Simulation summary

compound  symmetry  system  functional  remark  result
a-InGaZnO (In:Ga:Zn = 1:1:2)  -  Ga atom (with a share of the trapped electrons; neighbours O at 1.94, 1.98 and 2.00 Å; nearest metal Zn at 2.49 Å; 4.29 Å from the defect) at interstitial H (charge -1; as a hydroxyl; nearest metals Zn at 2.4 Å, Zn at 2.5 Å, Zn at 2.6 Å, Zn at 2.7 Å and In at 2.8 Å)  HSE06 ΔSCF on r2SCAN geometries  not checked against measurements; a learned potential made the glass; it may ionize in a larger cell; metals trap two of the electrons, and in HSE06 such forms are almost never as stable as charge +1; without the cell's charged background, about 0.2 eV higher per unit of positive charge  Ga 2p core-level binding energy shift relative to the Ga average in the defect-free film -0.79 eV
a-SiO2 with F at an areal density of 4.1 × 10¹⁴ cm⁻²  -  etch step (*O)2SiF2 + CF2(g) → (*O)SiF2-CF2-*O (CF2 inserting into the Si-O back bond; once the site has reacted with 1 HF), initial bonds (Å) of one Si at the site: F 1.56, F 1.57, O 1.60, O 1.60, bond broken: 1.60 Å, cell area: 1.45 nm²  r2SCAN+rVV10  one patch of a glass that a learned potential made; one site of one small amorphous model; the surface is metastable, as it has a lower form  change Δp in the outward component of the cell's electric dipole moment from the starting surface to the activated complex 0.22 e Å; dipole change Δμ per cell along the outward surface normal (adsorbed-product state minus starting surface) -0.05 e Å
the reaction AlCpI2* → AlCpI* + I* on Al/Cu-terminated θ-CuAl2(101)  -  -  RPBE//rev-vdW-DF2  this method puts whole depositions too far uphill  reaction energy relative to isolated adsorbed species, without coadsorbate interactions 0.00 eV
HCOOH on O-precovered Ru(0001) (9.8 O/nm²)  -  periodic surface cell of 1.02 square nanometres  rev-vdW-DF2  this method missed its lab check on clean surfaces  adsorption energy, with more negative values meaning stronger binding -0.92 eV; E_ads − E_ads(clean surface), positive if weaker -0.08 eV
HfZrO4  Pc  La on Hf's site next to a vacancy of O, polar orthorhombic phase, Hf and Zr in alternate (001) planes, charge 0, spin 1/2, on the O site with 2 Hf and 1 Zr at a mean 2.11 Å, about C1 symmetry, nucleus: O with 2 Hf at 2.12 to 2.24 Å and 2 Zr at 2.15 to 2.20 Å, 2.2 Å from the atom with the most spin  r2SCAN on HSE06 geometries  -  ¹⁷O quadrupole coupling constant -1.26 MHz; atomic spin population (Voronoi partitioning) 0.011 electrons
non-polar orthorhombic HfO2 (space group Pbcn) co-doped with 6.25 cat.% Al and 3.12 cat.% W  -  fully relaxed, single Hf29Al2WO64 SQS  r²SCAN  not checked against measurements  calculated E_gap (counting any defect levels) 3.28 eV
thermal ALD of Ni2Al3 on Al-terminated Ni2Al3(10-11) from Ni(dmap)2, then Al(CH3)3  -  doses: 10 Pa for 2 s then 100 Pa for 10 s, with 5 s purges, dmap: 1-dimethylamino-2-propoxide  a mean-field microkinetic model on r2SCAN+rVV10//rev-vdW-DF2 (worse than guessing on published processes)  this model missed its lab check; growth from the precursor alone may be false; the precursor already loosens a ligand as it lands; the model has no sink for the precursor's carbon, so any that stays limits growth; saturation is unsure, as dense layers rebuild the surface; self-limited growth, with solid C favoured; not yet steady  net GPC (Al, 200 °C) 1.1 atoms/nm²; net GPC (Ni, 200 °C) 1.1 atoms/nm²
aqueous Hf-O scission with H2O2 as the etching species (no O-O cleavage, HfF3-OHf(OH)3 cluster for HfO2)  -  3 additional explicit water molecules, 1 M etchant, pathway in which the metal first binds the incoming group  r2SCAN-D4/SMD//B3LYP-D4  this method missed its lab check; in ωB97M-V/SMD it lies below a neighboring minimum, so is no barrier from that side; includes the metal's uptake of water; the metal may hold too few waters; forms with a further bridge, which can be much lower, were left out  ΔG(TS3, H transfer) vs. separated reactants at 25 °C -142.5 kJ mol⁻¹
TiN  Fm-3m  cleavage through a sheet of Mn on Ti sites in the (100) plane, 2.79 Mn per nm² or 1 per 4 primitive cells of the plane, neutral cell, cut between atomic planes 2.12 Å apart, with Ti and N outermost on both sides  r2SCAN+rVV10 on r2SCAN geometries  not checked against measurements  rigid ΔW_sep per Mn atom (doped minus pure crystal) -0.62 eV; critical stress σ_c for rigid cleavage, estimated at the r²SCAN peak-stress opening 31.1 GPa; estimated change in peak cohesive stress (σ_max − σ_max,pure)/σ_max,pure at the r2SCAN peak-traction opening -8.4 %
β-trisilicon tetranitride  P63/m  complex formed by substitutional Mg on the Si site and substitutional Mg on the Si site (Mg_{Si}–Mg_{Si}), lowest-energy configuration for each charge state  DD-r2SCAN  the pair may not be bound; the supercell may bias an open shell's anisotropy; not checked against measurements  lowest principal value of the defect elastic dipole, q = -3, Fermi energy at the valence-band maximum (expansion positive) 25.6 eV; intermediate principal value of the elastic dipole tensor (positive = expansive) for charge state -3, Fermi level at the VBM 35.8 eV; largest principal elastic dipole component, q = -3, Fermi level referenced to and set at the VBM (positive sign for lattice dilation) 38.9 eV
amorphous GaZnO_x (Ga/Zn = 1/2)  -  O atom (bonded to 1 Ga and 2 Zn at 1.80 to 1.97 Å), defect-free, melt-quenched sample 6  LAK on r2SCAN geometries  such values missed their lab check; a learned potential made the glass  ¹⁷O quadrupole coupling C_Q (eQV_zz/h) 4.47 MHz
Si(110), with one H on each top Si atom  -  etch step (*Si)(*SiH)2SiF + HF(g) + H2O(g) → (*Si)(*SiH)SiF2 + *SiH2 + H2O(g) (HF breaking the Si-Si chain bond, with H2O as the proton's relay), 1.25 nm² cell  transition-state theory on r2SCAN+rVV10  this method missed its lab check on barriers; a lower path may exist  log base 10 of the per-second reaction rate constant of the adsorbed species at 25 °C -16.5; log base 10 of the per-second reaction rate constant of the adsorbed species at 250 °C -4.7; log base 10 of the per-second reaction rate constant of the adsorbed species at 600 °C 1.6